Simulation summary

| crystal | system | theory | remark | result |
|---|---|---|---|---|
| slab model of the monoclinic ZrO2 (-101) surface (P21/c, free-standing, 12 cation layers) | uncovered surfaces | r²SCAN+rVV10 | the same calculation in HSE06 missed its lab check; the k-mesh can miss a band edge | ionisation potential from the bulk valence band maximum averaged over the two faces 6.54 eV |
| slab model of the monoclinic HfO2 (110) surface (P21/c, free-standing, 8 cation layers) | -3% equibiaxial strain, adsorbate-free | r²SCAN+rVV10 | the same calculation in HSE06 missed its lab check; the k-mesh can miss a band edge | ionisation potential from the bulk valence band maximum averaged over the two faces 6.45 eV |
| vacuum-separated Hf0.5Zr0.5O2 (112) slab containing 8 cation planes and constructed from the tetragonal structure (space group P42/nmc) | indices based on a 3.6 × 3.6 × 5.2 Å unit cell, alternating Hf/Zr layers, 2 substitution(s) of 2 F for one O per 37 Å² on each side | one-shot HSE06 on r²SCAN+rVV10 orbitals and geometries | not checked against measurements; the k-mesh can miss a band edge | ionisation energy I (mean of top and bottom faces) 10.29 eV; χ (mean of both faces) 3.96 eV; computed band gap (counting any surface states) 6.33 eV |